Calculated properties

| Crystal | Symmetry | System | Theory | Atomic volume [Å³ per atom] |
|---|---|---|---|---|
| CuPrAs$_2$ | P4/nmm | - | r²SCAN+rVV10 | 20.1 |
| La4Pd20Sn12H | Pm | no spin | r²SCAN | 20.4 |